With LDA, we obtain for AuRu (P4/nmm) (on the lattice of NiAu) a DOS within ~0.2 eV of E_F of 0.901 states/eV per atom and a Fermi-surface average of v_F of 3.752 10⁵ m/s.
Calculations on As2NiSrTi (I-4m2) with PBEsol yield a DOS within ~0.2 eV of E_F of 0.231 states/eV per atom, a G_H of 32.06 GPa, a Hill-averaged Young's modulus of 83.78 GPa, a c11 of 130.8 GPa, a c12 of 55.28 GPa and a c13 of 51.57 GPa.
With PBEsol, we obtain for Cr2FeMo (Fm-3m) (on the lattice of V2MoFe) a DOS within ~0.2 eV of E_F of 1.172 states/eV per atom, a spin polarisation near the Fermi level of 47.16 % and a maximum atom-resolved spin moment of 2.063 Bohr magnetons.
With r2SCAN, we obtain for CdSn4Te5 (I4/mmm) a DOS within ~0.2 eV of E_F of 0.094 states/eV per atom.